First-principles data

## amorphous In-Ga-O with In:Ga = 1:1, O atom (bonded to 2 In and 2 Ga; 3.94 Å from the defect) at interstitial H (charge +1; as a hydroxyl; nearest metals Ga at 2.5 Å, In at 2.6 Å, Ga at 2.6 Å, Ga at 2.7 Å and In at 2.8 Å)
r²SCAN results
remark: not checked against measurements; a learned potential made the glass; includes a lasting rearrangement of the glass; without the cell's charged background, about 0.2 eV higher per unit of positive charge; with the core hole its sign may differ
O 1s binding energy shift in the initial-state approximation, relative to the O mean in the pristine film: 0.13 eV
O 1s binding energy shift without final-state effects, relative to the same atom in the absence of the defect: 0.10 eV